Crystal	Symmetry	System	Functional	Remark	Result
Ru(0001) with one hcp-bound O atom per four top-layer Ru atoms (2×2 periodicity)	-	Cl atom (bonded to Si, and to Ru of the surface) of intact adsorbed SiMe2Cl2, coverage 0.99 per nm²	r²SCAN+rVV10	at best metastable, as a reacted form is lower	bond length Cl-Si 2.13 Å; bond length Cl-Ru (to the surface) 2.56 Å; height above the adsorbate-free surface's top heavy atom 1.4 Å
diamond cubic Si	Fd-3m	Sb on Si's site next to interstitial Cl, charge 0, C1 symmetry	RPBE at r²SCAN's lattice	may depend on the cell's size and k-points	bond length Cl-Si (at the defect) 2.110 Å
clean (010)-oriented NiSi surface (Pnma convention, b shorter than a and c)	-	Cl atom (bonded to Si of the surface; one of 2 alike) of reacted Si2Cl6 (split into Cl4Si2 (on Ni and Si) and 2 × Cl (on Si)), coverage 0.89 per nm²	r²SCAN+rVV10	the thin slab distorts; the surface is metastable, as it has a lower form; other products may be lower	bond length Cl-Si (to the surface) 2.14 Å; height above the adsorbate-free surface's top heavy atom 1.8 Å
silanol-terminated SiO₂ (α-cristobalite, (101) face) with 4.9 single ≡Si–OH sites per nm²	-	Cl atom (in ClH2OSi; bonded to Si) of the adsorbed product of the step O-SiHCl2* + H2O → O-SiHCl(OH)* + HCl (earlier: SiHCl3 binds at O-H and loses Cl as HCl), coverage 0.61 per nm²	r²SCAN+rVV10	the product may have lower forms	bond length Cl-Si 2.05 Å; height above the adsorbate-free surface's top heavy atom 2.2 Å
clean Ir(111)	-	Cl atom (in Cl2Si; bonded to Si) of reacted Si2Cl6 (split into Cl2Si (on Ir), Cl3Si (on Ir) and Cl (on Ir)), coverage 0.98 per nm²	r²SCAN+rVV10	other products may be lower	bond length Cl-Si 2.04 Å; height above the adsorbate-free surface's top heavy atom 3.6 Å
OH-terminated amorphous HfO₂ (6.7 OH nm⁻²)	-	Cl atom (bonded to Si, and to Hf of the surface) of intact adsorbed SiMe3Cl, coverage 0.84 per nm²	r²SCAN+rVV10	one small patch, and a learned potential made the glass	bond length Cl-Si 2.12 Å; bond length Cl-Hf (to the surface) 3.07 Å; height above the adsorbate-free surface's top heavy atom -1.0 Å